[DFT-HSE06] cubic yttrium oxide (Ia-3, no. 206), O_i–O_i complex, charge -1, spin 1/2, about C1 symmetry, nucleus: Y with 7 O at 2.22 to 2.47 Å, 2.31 Å from the atom with the most spin (remark: this charge is never the stable one; the isotropic part lacks core polarization): ⁸⁹Y principal hyperfine coupling constant (smallest in magnitude) = -5.11 MHz, ⁸⁹Y HFC principal value (middle in magnitude) = -5.18 MHz, ⁸⁹Y principal hyperfine coupling constant (largest in magnitude) = -12.4 MHz